| Formula | Space group | System | Functional | Remark | Result |
|---|---|---|---|---|---|
| oxidation of the In–P bond in the InP cluster model In(OH)2(H2O)-PH2 by H2O2 in aqueous solution | - | no further explicit waters, etchant at 1 mol/L, multistep oxidation | r²SCAN-D4/SMD//B3LYP-D4 | this method missed its lab check; the change with temperature is unreliable; B3LYP-D4 and ωB97M-V disagree, so the saddle may be misplaced; the metal has fewer neighbors than in many solids, so may react far more easily than its film; the metal may hold too few waters; ωB97M-V's barriers on metals are below measured ones | log10(k_Eyring/s⁻¹) per bond at 80 °C with 1 mol/L etchant -1.3 |
| W | #223 | A15 structure, in shear on (011) along [100], other stresses relaxed | GGA-PBEsol | not checked against measurements | engineering shear strain γ_m corresponding to the stress maximum 24.5 % |